Ba5Ta4O15 [P-3m1], Cd substituting for Ta (3-fold site), 1 in 4 by GW (G0W0@HSE06) (remark: doubtful) => calculated max. energy gap near EF 2.248 eV [experiment: undoped Ba5Ta4O15 (layered perovskite type, P-3m1): band gap = 3.9 eV (powder)]
FeIrGa [P-62m], (10-10) facet, 4.1-Å-thick slab by GGA-PBEsol => magnetic moment 1.08 Bohr magnetons per atom